Calculated properties

Compound  Space group  System  Functional  Result
CaTlI3  Cmcm, no. 63  start: r²SCAN  GW (G0W0@r2SCAN)  theoretical band gap 5.12 eV
CeMoO3  R3c  -  r2SCAN+U  largest atomic moment 1.66 μB; magnetisation 0.00 T; lead of parallel spins over the best other order -48 meV per magnetic atom